When FeCu3 (space group P4/mmm) (biaxially strained by +2.4% in the (001) plane) is calculated with PBEsol, the density of states within about 0.4 eV of the Fermi level is 1.073 states/eV per atom, the largest spin moment on one atom is 2.708 μB, the energy relative to the unstrained cell is 6.481 meV/atom and the mean in-plane stress, positive in tension is 3.159 GPa.

We ran r²SCAN on Au2CuSn3 (space group R-3c) (under an applied pressure of 4.5 GPa) (remark: doubtful: the average over energy may be far from the value at the Fermi level itself, and can even change the other way) and found that its density of states within about 0.4 eV of the Fermi level is 0.315 states/eV per atom.

We ran PBE+D3(BJ) on NbWMo2Se8 (space group Pmm2) (biaxially strained by -1.6% in the (010) plane) (remark: doubtful) and found that its density of states within about 0.4 eV of the Fermi level is 0.278 states/eV per atom.

We ran r²SCAN on LaMn3Si2 (space group P6/mmm) (FM ordering) and found that its density of states within about 0.4 eV of the Fermi level is 0.699 states/eV per atom, its spin polarisation near the Fermi level is -33.14 % and its largest spin moment on one atom is 2.772 μB.

We ran LDA on GeCo (space group Pm-3m) (spins antiparallel between neighbouring (111) planes) (remark: doubtful) and found that its density of states within about 0.4 eV of the Fermi level is 1.057 states/eV per atom.

We ran PBEsol on Hf5ZrN6 (space group P-62m) ([0001] axis strained by +2.25%, remaining dimensions unchanged) and found that its density of states within about 0.4 eV of the Fermi level is 0.290 states/eV per atom.

When Mo4GaSe8 (space group F-43m) (biaxially strained by -0.8% in the (001) plane) is calculated with PBEsol (remark: doubtful), the density of states within about 0.4 eV of the Fermi level is 0.378 states/eV per atom.

We ran SCAN on CsFe2SiAs (space group I4mm) (spins alternating (110) planes) and found that its density of states within about 0.4 eV of the Fermi level is 0.363 states/eV per atom and its largest spin moment on one atom is 2.182 μB.

When Hf3Nb2O10 (space group I4/mmm) is calculated with SCAN, the density of states within about 0.4 eV of the Fermi level is 0.557 states/eV per atom.

We ran PBE on TaNbC2 (space group P-6) and found that its density of states within about 0.4 eV of the Fermi level is 0.524 states/eV per atom.

When Mo3SnS8 (space group P-6m2) (-0.5% biaxial strain in the (0001) plane) is calculated with rev-vdW-DF2, the density of states within about 0.4 eV of the Fermi level is 0.096 states/eV per atom, the energy relative to the unstrained cell is 0.842 meV/atom and the mean in-plane stress, positive in tension is -1.180 GPa.

We ran PBEsol on IrCo (space group R-3m) (biaxially strained by -1.6% in the (11-20) plane) and found that its density of states within about 0.4 eV of the Fermi level is 1.270 states/eV per atom, its largest spin moment on one atom is 1.374 μB, its energy relative to the unstrained cell is 13.10 meV/atom and its mean in-plane stress, positive in tension is -10.76 GPa.

We ran LDA on ZrTiN2 (space group Cm) and found that its density of states within about 0.4 eV of the Fermi level is 0.365 states/eV per atom and its energy relative to the C2/m order is 11.38 meV/atom.

When Au8WSSe6 (space group P3m1) (at the lattice parameters of In8WSSe6) is calculated with r²SCAN, the density of states within about 0.4 eV of the Fermi level is 0.711 states/eV per atom.

We ran r²SCAN on Ni3AgN (space group P4/mmm) (at the lattice parameters of Mn3AgN) and found that its density of states within about 0.4 eV of the Fermi level is 0.930 states/eV per atom.

When BaSrPt10 (space group P6/mmm) is calculated with LDA, the density of states within about 0.4 eV of the Fermi level is 0.753 states/eV per atom.